First-principles data

Ga3AlIn2P6 in P1, triclinic by r²SCAN -> direction-averaged optical dielectric constant 9.137, directionally averaged long-wavelength refractive index 3.023
In2AgLiS4 in I-4, tetragonal by GGA-PBEsol (remark: doubtful) -> low-frequency dielectric constant 9.3
FeMnS2 in P-4m2, tetragonal by HSE -> total magnetic moment per atom 1.75 μ_B/atom
ZrNbCN in R3m, rhombohedral by r2SCAN+SOC -> near-Fermi-level density of states (DOS, window half-width ≈ 0.2 eV) 0.326 states/eV per atom, average Fermi velocity 6.699 10⁵ m/s
GaBNAs in Pmc2_1, orthorhombic by r²SCAN -> volumetric mass density 5.538 g cm⁻³, avg. NN distance rNN 1.823 Å, lattice constant a 3.339 Å, unit-cell edge length b 5.849 Å, c-axis length 5.204 Å, mean bond length between the As site and its 2 nearest neighbours 2.113 Å
SnO in Pmn2_1, orthorhombic by r2SCAN+rVV10 (remark: without LO-TO splitting) -> maximum zone-center phonon frequency (no LO-TO splitting) 527 cm⁻¹
CdSc2O4 in R3m, rhombohedral by LDA -> hole effective mass (harmonic mean over directions) 1.139 m₀
SnZnCu2S2Te2 in Fmm2, orthorhombic, pressure: 4 GPa by mBEEF -> mean atomic volume 22.8 Å3/atom
GaInSc2N4 in P2/m, monoclinic by mBJ -> calculated band gap 2.53 eV
Rb3AuSeS in R3c, on the lattice of K3AuSeS by GGA-PBEsol (remark: without LO-TO splitting) -> maximum zone-center phonon frequency (no LO-TO splitting) 358 cm⁻¹
Al3GaIn2As6 in P31m, trigonal by r2SCAN+D3(BJ) -> calculated lowest direct bandgap 1.243 eV
GaInAs2O8 in Immm, orthorhombic by HSE -> enthalpy of formation -1.38 eV/atom
MoTi2 in I4/mmm, tetragonal by GGA-PBEsol -> mean atomic volume 15.9 Å3/atom
Ga3As2Sb in P3m1, trigonal by PET-OMAD-S (machine-learned potential) -> C44 30.43 GPa, polycrystalline Poisson's ratio ν (Hill average) 0.249, theoretical Vickers hardness (Hv, empirical model) 5.135 GPa, longitudinal wave velocity of the polycrystalline aggregate 4.336 km/s, S-wave velocity of the polycrystalline material 2.507 km/s, elastic-constant Debye temperature TD 284.9 K
Cd2SSe in R3m, rhombohedral, +3% biaxial strain parallel to (0001) by GGA-PBEsol -> calculated lowest direct bandgap 0.531 eV
baddeleyite-type TiO2 in P21/c, +1.5% shear strain between [100] and [010] by GGA-PBEsol -> lowest zone-center optical phonon frequency (negative if imaginary) 136.5 cm⁻¹, direction-averaged optical dielectric constant 7.638, directionally averaged long-wavelength refractive index 2.764 [measured: unstrained TiO2 (anatase, I41/amd): refractive index 2.554 (at 589 nm); unstrained TiO2 (rutile, P42/mnm): electronic permittivity 7.37 (weighted mean over directions)]